Crystal; System; Theory; Remark; Mean reaction energy per molecule [eV]; Reaction energy of putting back the most weakly held molecule [eV]
amorphous SiO2 with 4.1 OH per 100 Å² of surface; full inhibitor layer of bis(dimethylamino)dimethylsilane (bound by SiMe2(NMe2)2 + H* → SiC4H12N* + C2H7N), in-plane cell area 1.45 nm², areal density of 2.1 molecules/nm²; rev-vdW-DF2//r2SCAN+rVV10; "r2SCAN+rVV10 missed its lab check on layers' densities and losses; one patch of a glass that a learned potential made; the slab has a lower form"; -1.01; -1.10
amorphous Al2O3 with 7.2 OH per nm²; full inhibitor layer of butanal (bound by butanal → C4H8O*), 1.11 nm² cell, 4.5 molecules per nm²; optB88-vdW//r2SCAN+rVV10; "r2SCAN+rVV10 missed its lab check on layers' densities and losses; one patch of a glass that a learned potential made; the slab has a lower form; this layer may not form"; -0.84; -1.15
Ru(0001) (clean surface); full inhibitor layer of butanoic acid (bound by nPrCOOH → C4H7O2* + ½ H2), in-plane cell area 1.57 nm², areal density of 6.3 molecules/nm²; optB88-vdW//r2SCAN+rVV10; r2SCAN+rVV10 missed its lab check on layers' densities and losses; -1.65; -1.48
Cu(111) (clean surface); full inhibitor layer of acetone (bound by acetone → C3H5O* + ½ H2), in-plane cell area 1.48 nm², areal density of 4.7 molecules/nm²; rev-vdW-DF2//r2SCAN+rVV10; "r2SCAN+rVV10 missed its lab check on layers' densities and losses; the full layer is unfavourable at 200 °C and 100 Pa"; 0.10; 0.13
amorphous Ta2O5 with 4.7 OH per nm²; full inhibitor layer of acetylacetone (enol) (bound by Hacac + OH* → C5H7O2* + H2O), 1.27 nm² cell, 3.1 molecules per nm²; rev-vdW-DF2//r2SCAN+rVV10; "r2SCAN+rVV10 missed its lab check on layers' densities and losses; one patch of a glass that a learned potential made; the slab has a lower form"; -0.30; 0.11
amorphous TiO2 with 4.1 OH per 100 Å² of surface; full inhibitor layer of aniline (bound by aniline + OH* → C6H6N* + H2O), in-plane cell area 1.46 nm², areal density of 2.7 molecules/nm²; HSE06-D3(BJ)//r2SCAN+rVV10; "r2SCAN+rVV10 missed its lab check on layers' densities and losses; one patch of a glass that a learned potential made; the full layer is unfavourable at 200 °C and 100 Pa"; 0.14; 0.08
bare W(110); full inhibitor layer of 1-octanethiol (bound by OctSH → C8H17S* + ½ H2), 1.48 nm² cell, 6.1 molecules per nm²; RPBE//r2SCAN+rVV10; r2SCAN+rVV10 missed its lab check on layers' densities and losses; -0.70; 0.77
Cu2O(100) with 5.6 bridging OH per nm² (a model of copper's native oxide); full inhibitor layer of acetic acid (bound by AcOH + OH* → C2H3O2* + H2O), 1.43 nm² cell, 5.6 molecules per nm²; HSE06-D3(BJ)//r2SCAN+rVV10; r2SCAN+rVV10 missed its lab check on layers' densities and losses; -0.22; -0.07
non-crystalline Si3N4 with 4.3 surface NH2 and 4.3 surface NH per square nanometer; full inhibitor layer of phenol (bound by phenol → C6H5O* + H*, opening a bond of the surface), in-plane cell area 1.16 nm², areal density of 1.7 molecules/nm²; optB88-vdW//r2SCAN+rVV10; "r2SCAN+rVV10 missed its lab check on layers' densities and losses; one patch of a glass that a learned potential made; sensitive to the site; the slab has a lower form"; -1.85; -1.89
Mo(110) (clean surface); full inhibitor layer of 1,3-dimethylimidazol-2-ylidene (bound by IMe → C5H7N2* + ½ H2), in-plane cell area 1.54 nm², areal density of 2.6 molecules/nm²; rev-vdW-DF2//r2SCAN+rVV10; r2SCAN+rVV10 missed its lab check on layers' densities and losses; -2.56; -1.83
amorphous MoO3 with 4.1 OH per nm² (a model of molybdenum's native oxide); full inhibitor layer of (dimethylamino)trimethylsilane (bound by SiMe3(NMe2) + H* → SiC3H9* + C2H7N), 1.46 nm² cell, 2.7 molecules per nm²; ωB97M-V//r2SCAN+rVV10; "r2SCAN+rVV10 missed its lab check on layers' densities and losses; one patch of a glass that a learned potential made"; -0.85; -0.51
model native oxide of W: a-WO3, 4.1 OH nm⁻²; full inhibitor layer of butylphosphonic acid (bound by BuPO3H2 + OH* → PC4H10O3* + H2O), in-plane cell area 1.46 nm², areal density of 1.4 molecules/nm²; rev-vdW-DF2//r2SCAN+rVV10; "r2SCAN+rVV10 missed its lab check on layers' densities and losses; one more molecule would fit; one patch of a glass that a learned potential made"; -1.06; -1.00
amorphous HfO2 with 6.7 OH per 100 Å² of surface; full inhibitor layer of butyl(dimethylamino)dimethylsilane (bound by SiMe2(nBu)(NMe2) + H* → SiC6H15* + C2H7N), in-plane cell area 1.19 nm², areal density of 2.5 molecules/nm²; HSE06-D3(BJ)//r2SCAN+rVV10; "r2SCAN+rVV10 missed its lab check on layers' densities and losses; one patch of a glass that a learned potential made"; -1.33; -1.07
clean (100) surface of TiN; full inhibitor layer of (dimethylamino)trimethylsilane (bound by SiMe3(NMe2) → SiC5H14N* + ½ H2), in-plane cell area 1.78 nm², areal density of 2.2 molecules/nm²; rev-vdW-DF2//r2SCAN+rVV10; "r2SCAN+rVV10 missed its lab check on layers' densities and losses; its electronic state is in doubt; this layer may not form"; -0.67; -0.66
monoclinic ZrO2(-111), hydroxylated (4.5 bridging OH per nm²); full inhibitor layer of bis(dimethylamino)dimethylsilane (bound by SiMe2(NMe2)2 + H* → SiC4H12N* + C2H7N), in-plane cell area 1.33 nm², areal density of 2.3 molecules/nm²; ωB97M-V//r2SCAN+rVV10; r2SCAN+rVV10 missed its lab check on layers' densities and losses; -1.75; -1.73
bare WC(0001), ending in W; full inhibitor layer of aniline (bound by aniline → C6H6N* + ½ H2), in-plane cell area 0.88 nm², areal density of 3.4 molecules/nm²; RPBE//r2SCAN+rVV10; "r2SCAN+rVV10 missed its lab check on layers' densities and losses; another form of the layer is likelier"; 0.53; 0.62